compound  system  theory  remark  result
HF-mediated Si–O bond scission in the SiO₂ model cluster Si(OH)F₂-OSiH₃ in water  3 additional explicit H₂O, etchant at 1 mol L⁻¹, associative reaction path  ωB97M-V/SMD//B3LYP-D4  this method missed its lab check  Gibbs free energy of the reactant complex relative to the separated reactants at 25 °C 20.4 kJ mol⁻¹; Gibbs activation energy ΔG‡ of TS1 measured from the separate reactants (2 H transfers with formation of the Si-F bond, 25 °C) 35.2 kJ mol⁻¹; ΔG(INT1, adduct) at 25 °C relative to separated reactants 10.4 kJ mol⁻¹; G_rel of intermediate 2 (adduct, 25 °C, reference: reactants at infinite separation) 27.6 kJ mol⁻¹; relative Gibbs energy of TS3 (Si-O scission, 25 °C, separated reactants = 0) 28.3 kJ mol⁻¹; G_rel of the product complex (25 °C, reference: infinitely separated reactants) 22.3 kJ mol⁻¹
rupture of the Si–Cl bond of the post-halogen-etch silicon model cluster SiH(SiH₃)₂–Cl by HF(aq)  3 additional explicit H₂O, etchant at 1 mol L⁻¹, associative reaction path  LC-ωPBE-D3(BJ)/SMD//B3LYP-D4  this method missed its lab check  Gibbs free energy of the reactant complex relative to the separated reactants at 25 °C 28.1 kJ mol⁻¹; Gibbs activation energy ΔG‡ of TS1 measured from the separate reactants (2 H transfers with formation of the Si-F bond, 25 °C) 34.4 kJ mol⁻¹; ΔG(separated reactants → intermediate adduct) at 25 °C 8.4 kJ mol⁻¹; G_rel of the product complex (25 °C, reference: infinitely separated reactants) -2.7 kJ mol⁻¹
HCl-mediated Ge–O bond scission in the GeO₂ model cluster Ge(OH)₃-OGeH₃ in water  extra explicit H2O: 3, etchant: 1 mol/L, preassociated, mechanism: associative  PBE0-D3(BJ)/SMD//B3LYP-D4  this method missed its lab check  Gibbs free energy of the reactant complex relative to the separated reactants at 25 °C 5.0 kJ mol⁻¹; Gibbs free energy of the first transition state (Ge-Cl bond formation and H transfer) relative to the separated reactants at 25 °C 12.1 kJ mol⁻¹; ΔG(separated reactants → intermediate adduct) at 25 °C 14.2 kJ mol⁻¹; ΔG(isolated reactants → transition state 2) for cleavage of the Ge–O bond at 25 °C 31.2 kJ mol⁻¹; G_rel of the product complex (25 °C, reference: infinitely separated reactants) 14.8 kJ mol⁻¹
the aqueous cleavage of the W-O bond of WO2(OH)-OWO2OH (a cluster model of WO3) by water (helped by NH3)  3 further explicit waters, etchant at 1 mol/L, hydrolysis  r²SCAN-D4/SMD//B3LYP-D4  this method missed its lab check; includes the metal's uptake of water; the metal may hold too few waters; forms with a further bridge, which can be much lower, were left out  Gibbs free energy of the reactant complex relative to the separated reactants at 25 °C -94.9 kJ mol⁻¹; activation free energy ΔG‡ for breaking the W-O bond at 25 °C (referenced to infinitely separated reactants) -52.1 kJ mol⁻¹; G_rel of the product complex (25 °C, reference: infinitely separated reactants) -64.5 kJ mol⁻¹
neutral Si–N hydrolysis of Si(OH)₃-NH₂ (Si3N4 cluster model) in water  no further explicit waters, etchant at 1 mol/L, associative path  ωB97M-V/C-PCM//B3LYP-D4  this method missed its lab check  Gibbs free energy of the reactant complex relative to the separated reactants at 25 °C 6.0 kJ mol⁻¹; Gibbs free energy of the first transition state (Si-O bond formation and H transfer) relative to the separated reactants at 25 °C 97.6 kJ mol⁻¹; ΔG(separated reactants → intermediate adduct) at 25 °C -9.8 kJ mol⁻¹; ΔG(isolated reactants → transition state 2) for cleavage of the Si–N bond at 25 °C -4.9 kJ mol⁻¹; G_rel of the product complex (25 °C, reference: infinitely separated reactants) -43.1 kJ mol⁻¹
aqueous cleavage of the Si-O bond of Si(CH3)(OCH3)(CH2OC(O)(C(CH3)(=CH2)))-OCH3 by OH⁻  3 additional explicit H₂O, etchant at 1 mol L⁻¹, associative reaction path  LC-ωPBE-D3(BJ)/SMD//B3LYP-D4  this method missed its lab check  Gibbs free energy of the reactant complex relative to the separated reactants at 25 °C 36.1 kJ mol⁻¹; Gibbs energy of activation Δ‡G for TS1 measured from the isolated reactants (formation of the Si-O bond, 25 °C) 64.0 kJ mol⁻¹; ΔG(separated reactants → intermediate adduct) at 25 °C 32.9 kJ mol⁻¹; ΔG(isolated reactants → transition state 2) for cleavage of the Si–O bond at 25 °C 54.6 kJ mol⁻¹; G_rel of the product complex (25 °C, reference: infinitely separated reactants) -7.9 kJ mol⁻¹
the aqueous cleavage of the Si-H bond of Si(GeH3)2(OH)-H (a cluster model of SiGe) by water  3 further explicit waters, in pure water, associative path  ωB97M-V/SMD//B3LYP-D4  this method missed its lab check  Gibbs free energy of the reactant complex relative to the separated reactants at 25 °C 11.2 kJ mol⁻¹; ΔG(separated reactants → intermediate adduct) at 25 °C 89.1 kJ mol⁻¹; Gibbs free energy ΔG at 25 °C of the second transition state, in which the Si–H bond breaks and hydrogen is transferred, referenced to infinitely separated reactants 103.0 kJ mol⁻¹; G_rel of the product complex (25 °C, reference: infinitely separated reactants) -63.4 kJ mol⁻¹
aqueous cleavage of the Si-O bond of SiH(OSiH3)2-OSiH3 (a cluster model of hydrogen silsesquioxane) by acid hydrolysis with H3O⁺  3 additional explicit H₂O, etchant at 1 mol L⁻¹, associative reaction path  LC-ωPBE-D3(BJ)/SMD//B3LYP-D4  this method missed its lab check; probably too high, as the hydronium must stay beside the bond  Gibbs free energy of the reactant complex relative to the separated reactants at 25 °C 49.3 kJ mol⁻¹; Gibbs free energy of the first transition state (Si-O bond formation and H transfer) relative to the separated reactants at 25 °C 89.2 kJ mol⁻¹; ΔG(INT1, adduct) at 25 °C relative to separated reactants 76.7 kJ mol⁻¹; G_rel of intermediate 2 (adduct, 25 °C, reference: reactants at infinite separation) 78.4 kJ mol⁻¹; Gibbs free energy ΔG at 25 °C of the second transition state, in which the Si–O bond breaks and H is transferred, referenced to infinitely separated reactants 86.4 kJ mol⁻¹; G_rel of the product complex (25 °C, reference: infinitely separated reactants) 57.3 kJ mol⁻¹
aqueous oxidation of the Si-As bond of Si(OH)3-AsH2 (a cluster model of arsenic-doped silicon) by H2O2  extra explicit H2O: 3, etchant: 1 mol/L, reaction type: multistep oxidation  PBE0-D3(BJ)/SMD//B3LYP-D4  this method missed its lab check  Gibbs free energy of the reactant complex relative to the separated reactants at 25 °C 12.5 kJ mol⁻¹; ΔG(INT1, adduct) at 25 °C relative to separated reactants 67.4 kJ mol⁻¹; G_rel of intermediate 2 (adduct, 25 °C, reference: reactants at infinite separation) 58.4 kJ mol⁻¹; Gibbs energy of the third transition state relative to the separated reactants (As-O forms, Si-As breaks, O-O breaks and H transfer, 25 °C) 83.0 kJ/mol; G_rel of the product complex (25 °C, reference: infinitely separated reactants) -371.1 kJ mol⁻¹
bond-cleaving attack of HF on the Si–O bond of the Si cluster model SiH₂(SiH₃)-OH in water  3 additional explicit H₂O, etchant at 1 mol L⁻¹, associative reaction path  DLPNO-CCSD(T)/CBS//B3LYP-D4 plus ωB97M-V/SMD solvation  this method missed its lab check  Gibbs free energy of the reactant complex relative to the separated reactants at 25 °C 23.6 kJ mol⁻¹; ΔG(INT1, adduct) at 25 °C relative to separated reactants 70.4 kJ mol⁻¹; G_rel of intermediate 2 (adduct, 25 °C, reference: reactants at infinite separation) 11.5 kJ mol⁻¹; G_rel of the product complex (25 °C, reference: infinitely separated reactants) 10.7 kJ mol⁻¹
the aqueous cleavage of the Ge-H bond of GeH(SiH3)2-H (a cluster model of SiGe) by HF2⁻  3 further explicit waters, etchant at 1 mol/L, direct path with no adduct  LC-ωPBE-D3(BJ)/SMD//B3LYP-D4  this method missed its lab check  Gibbs free energy of the reactant complex relative to the separated reactants at 25 °C 25.2 kJ mol⁻¹; Gibbs energy of the transition state relative to the separated reactants (2 Ge-F bonds form, Ge-H breaks and H transfer, 25 °C) 142.5 kJ/mol; G_rel of the product complex (25 °C, reference: infinitely separated reactants) 34.0 kJ mol⁻¹
aqueous-phase acidic hydrolysis of the silicon–nitrogen bond by H₃O⁺ in silicon nitride modeled as the Si(NH₂)₃-NH₂ cluster  3 additional explicit H₂O, etchant at 1 mol L⁻¹, associative reaction path  DLPNO-CCSD(T)/CBS//B3LYP-D4 plus ωB97M-V/SMD solvation  this method missed its lab check  Gibbs free energy of the reactant complex relative to the separated reactants at 25 °C -25.6 kJ mol⁻¹; Gibbs energy of activation Δ‡G for TS1 measured from the isolated reactants (formation of the Si-O bond, 25 °C) 1.3 kJ mol⁻¹; ΔG(INT1, adduct) at 25 °C relative to separated reactants -14.8 kJ mol⁻¹; Gibbs free energy of TS2 (3 H transfers) relative to the separated reactants at 25 °C 0.1 kJ mol⁻¹; G_rel of intermediate 2 (adduct, 25 °C, reference: reactants at infinite separation) -92.2 kJ mol⁻¹; relative Gibbs energy of TS3 (Si-N scission, 25 °C, separated reactants = 0) -49.0 kJ mol⁻¹